Calculated properties

We ran r2SCAN on Na2ZnSiTe4 in #82 and found that its static dielectric constant is 9.4.
We ran r2SCAN on Ca2PtO4 in #65 and found that its static dielectric constant is 9.5.
When 8H-SiC is calculated with r2SCAN, the static dielectric constant is 9.9. Measurements on SiC (4H, P63mc) find a static permittivity of 10.
When Li2S in #62 (-1.5% biaxial strain in the (100) plane) is calculated with PBEsol, the static dielectric constant is 12.8.
When Ga3Al4As7 in #160 is calculated with PBEsol (remark: doubtful), the static dielectric constant is 13.2.
We ran PBEsol on Na2PbGeTe2Se2 in Fmm2 (remark: doubtful) and found that its static dielectric constant is 30.1.
We ran r2SCAN+D3(BJ) on Rb2NaTiOF5 in #107 and found that its static dielectric constant is 6.5.
When Mg4ZnCdS6 in #12 (at 5 GPa) is calculated with r2SCAN, the static dielectric constant is 18.0.
We ran r2SCAN on Ag2TlBiCl6 in #146 and found that its static dielectric constant is 13.5.
When Rb2Sb2SSe3 in #1 is calculated with r2SCAN, the static dielectric constant is 16.1.
We ran r2SCAN on SrSiSO6 in #149 and found that its static dielectric constant is 9.2.
We ran r2SCAN on ZnAl2O4 spinel (-2.25% uniaxial strain along [111]) and found that its static dielectric constant is 8.4. Experiment gives unstrained ZnAl2O4 (spinel, Fd-3m) a static permittivity of 8.5 (ceramic, at microwave frequency).
We ran PBEsol on Ba4SeTe3 in #47 and found that its static dielectric constant is 14.0.
We ran PBEsol on CsAlSeS in #40 (+1% uniaxial strain along [001], other dimensions held) and found that its static dielectric constant is 7.7.
When NaAg3ZrTe4 in #215 is calculated with r2SCAN, the static dielectric constant is 7.3.
We ran r2SCAN+D3(BJ)-ATM on Zn2SiO4 in I-42d (at 6 GPa) and found that its static dielectric constant is 10.0. When Zn2SiO4 (willemite, R-3) at ambient pressure is measured, the static permittivity is 6.5 (ceramic, microwave frequency, up to 97% dense).